Calculated properties

| crystal | system | method | remark | result |
|---|---|---|---|---|
| bare Ru(0001) slab | bis(ethylcyclopentadienyl)ruthenium adsorbed on a full inhibitor layer of hexanethiol (bound by HexSH → C6H13S* + ½ H2; 5.7 per nm²), less one molecule per cell,, in-plane cell area 1.57 nm² | transition-state theory on r2SCAN+rVV10 | not checked against measurements; with estimated vibrations | log10 of the rate constant of molecular desorption in s⁻¹ (150 °C) 12.9 |
| Si(100)-(2×1), with one H on each dimer atom | etch step (*Si)SiF3 + HF(g) + HF(g) → *SiH + HF(g) + SiF4(g) (HF breaking the last Si-Si back bond, with a second HF as the proton's relay; once the site has reacted with 2 HF), 1.18 nm² cell | r2SCAN+rVV10 | this method missed its lab check on barriers | activation barrier (from the adsorbed state) 1.56 eV; transition-state energy (relative to the separated reactants) 0.83 eV; reverse barrier (from an intermediate) 2.87 eV |
| a-InGaZnO4 (low density, 5.53 g/cc) | O atom (bonded to 1 In, 1 Ga and 1 Zn; to 2 In, 1 Ga and 1 Zn without the defect; 2.40 Å from the defect) at an O vacancy holding one H (charge -1; as H on metal; the missing O was bonded to 1 In and 2 Zn; nearest metals Zn at 1.2 Å, In at 1.9 Å, Zn at 2.1 Å, Ga at 3.1 Å and Zn at 3.7 Å) | LAK on r2SCAN geometries | such values missed their lab check; a learned potential made the glass; metals trap two of the electrons, and in HSE06 such forms are almost never as stable as charge +1; includes a lasting rearrangement of the glass | quadrupole coupling C_Q of ¹⁷O 4.21 MHz |
| loss of a C atom from CCHCHC* to the Mo(321) surface, leaving CHCHC* + C* | - | rev-vdW-DF2 | not checked against measurements | reaction energy (each species adsorbed separately) 0.00 eV |
| bare monoclinic-phase HfO2 (-111) substrate | surface Hf atom (bonded to 6 O, and to N of the adsorbate; 0.8 Å below the adsorbate-free surface's top heavy atom; one of 2 alike) beside intact adsorbed Hf(NMe2)4, surface coverage 0.76 nm⁻² | PBEsol ΔSCF on r2SCAN+rVV10 geometries | its lab check passed, but had no case like this; less sure for a transition metal in a compound | core-level Hf 4f7/2 binding-energy shift (relative to the substrate's own line) -0.23 eV |
| subsurface interstitial C under the Rh(110) surface | 1.6 C atoms/nm², most stable site up to 2.15 Å deep | r2SCAN+rVV10 on rescaled rev-vdW-DF2 geometries | the same calculation in rev-vdW-DF2 missed its lab check on pure metals | absorption energy (C taken from gaseous CH4 minus 2 H2, negative if exothermic) 1.89 eV; energy relative to C on the surface 0.67 eV |
| Rb–Nb pair (neutral atoms, isolated) | lowest-energy electronic state found | scalar-relativistic r2SCAN | - | energy of the next electron configuration found above the lowest (1 Å apart) 0.61 eV; energy of the next electron configuration found above the lowest (1.1 Å apart) 0.02 eV; energy of the next electron configuration found above the lowest (1.2 Å apart) 0.01 eV; energy of the next electron configuration found above the lowest (1.3 Å apart) 0.39 eV; energy of the next electron configuration found above the lowest (1.4 Å apart) 0.93 eV; energy of the next electron configuration found above the lowest (1.8 Å apart) 0.76 eV |
| a free-standing (101) film of 5 cation layers cut from tetragonal (P42/nmc) Hf0.5Zr0.5O2 | indexed on a 3.6 × 3.6 × 5.2 Å cell, Hf and Zr in alternate planes, with 1 × (3 O replaced by 2 N) on each face per 45 Å² cell | r2SCAN+rVV10 | not checked against measurements; it may have no barrier to the lower form; only metastable | mean bond length of O bound to 3 cations (at the face with the higher vacuum level) 2.20 Å; mean Bader charge of O bound to 3 cations (at the face with the higher vacuum level) -1.36 e; mean bond length of O bound to 4 cations (at the face with the higher vacuum level) 2.17 Å; mean Bader charge of O bound to 4 cations (at the face with the higher vacuum level) -1.34 e |